## reaction Ru(Me-amd)2(CO)2* → Ru(Me-amd)(CO)2* + Me-amd* on Ru(0001) precovered with 4.4 C2H5 per nm², 1.59 nm² cell, Me-amd: N,N'-dimethylacetamidinate
harmonic transition-state theory on r²SCAN+rVV10//rev-vdW-DF2 results
remark: the same calculation in rev-vdW-DF2 missed its lab check on clean surfaces' barriers; the layer rearranges into a higher form than its reference, and a lower one may exist; the search may have missed a lower arrangement of the layer; DFT didn't follow the whole path; may be too fast, as any rise to the separated fragments isn't counted
log10 of the forward rate constant in s⁻¹ (200 °C): 9.2
log10 of the forward rate constant in s⁻¹ (300 °C): 10.0
log10 of the forward rate constant in s⁻¹ (400 °C): 10.5
log10 of the reaction probability per collision from the gas (300 °C, if the layer doesn't block it): 0.0

## the reaction Rh(acac)(cod)* → Rh(cod)* + acac* on Rh(111) precovered with 5.1 O per nm², 1.57 nm² cell, acac: acetylacetonate, cod: 1,5-cyclooctadiene
harmonic transition-state theory on rev-vdW-DF2 results
remark: this method missed its lab check on clean surfaces' barriers; DFT didn't follow the whole path; may be too fast, as any rise to the separated fragments isn't counted
log10 of the forward rate constant in s⁻¹ (200 °C): 10.8
log10 of the forward rate constant in s⁻¹ (300 °C): 11.5
log10 of the forward rate constant in s⁻¹ (400 °C): 12.0
log10 of the reaction probability per collision from the gas (300 °C, if the layer doesn't block it): 0.0